First-principles data

crystal	symmetry	case	functional	result
Au1 Cu3 Sn4	C2, monoclinic	-	r2SCAN+rVV10	DOS within ~0.4 eV of E_F 0.313 states/eV per atom
Mo1 Ru2 Si2 Ti1	Pmc21, orthorhombic	lattice fixed to that of TiMoCo2Si2	DFT (PBEsol)	DOS within ~0.4 eV of E_F 0.696 states/eV per atom
Al3 C4 Hf2	P63/mmc, hexagonal	-	DFT (PBEsol)	DOS within ~0.4 eV of E_F 0.100 states/eV per atom
N2 Nb1 Ta1	Fdd2, orthorhombic	-	rSCAN	DOS within ~0.4 eV of E_F 0.069 states/eV per atom
Se7 Te1 W2 Zr2	P3m1, trigonal	lattice fixed to that of W2Mo2Se7Te	r2SCAN+rVV10	DOS within ~0.4 eV of E_F 0.367 states/eV per atom
Hf5CuSn3	P63/mcm	-1% biaxial strain in the (0001) plane	DFT (PBE)	DOS within ~0.4 eV of E_F 0.692 states/eV per atom
Fe2PtCo	Pmm2	-	DFT (PBEsol)	DOS within ~0.4 eV of E_F 1.045 states/eV per atom; degree of spin polarisation around E_F -36.73 %; max. atomic spin moment m_s 2.696 μ_B
C3 Ge3 Hf2 Si4	P3m1, trigonal	-	PBE+SOC	DOS within ~0.4 eV of E_F 0.131 states/eV per atom